Simulation summary

- 4H-carborundum, Tiᵢ defect, 4H polytype, charge +1, spin 3/2, about C3v symmetry, nucleus: C with 4 Si at 1.84 to 1.98 Å and 1 Ti at 2.12 Å, 2.12 Å from the atom with the most spin, mean of 3 alike: r²SCAN on HSE06 geometries Voronoi spin population of the atom 0.139 electrons
- Si (elemental silicon), Zrᵢ defect, charge +1, spin 3/2, about Td symmetry, nucleus: Si with 4 Si at 2.35 to 2.36 Å, 6.1 Å from the atom with the most spin, mean of 24 alike: HSE06 hybrid DFT Voronoi spin population of the atom 0.010 electrons, integrated s spin density inside the atomic PAW sphere 0.001 electrons, l = 1 component of the spin population in the atom's PAW sphere 0.002 electrons
- monoclinic HfO2 in P21/c, Au on Hf's site, charge +2, spin 1/2, about C1 symmetry, nucleus: Hf with 7 O at 2.02 to 2.24 Å, 2.15 Å from the atom with the most spin: HSE06 hybrid DFT Voronoi spin population of the atom -0.011 electrons, l = 1 component of the spin population in the atom's PAW sphere -0.001 electrons, atomic d spin population ρ_d (PAW sphere) -0.011 electrons